DFT results

Compound; Symmetry; Functional; Energy of formation [eV per atom]
RbNiNpS4; P2_1/m; r2SCAN; -1.23
USe2I2; P-1; r2SCAN+rVV10; -1.05
Ag5Au2Bi; Immm; r2SCAN; 0.05
LiAlSeS; Cc; r2SCAN; -1.36
Zr2OsSi2; P4/mbm; r2SCAN; -0.93
Rh4AuZnGa2; P4/mmm; r2SCAN; -0.43
MoCo8; I4/mmm; r2SCAN; 0.14
Hf3Ni2CuAl3; P-62m; r2SCAN; -0.58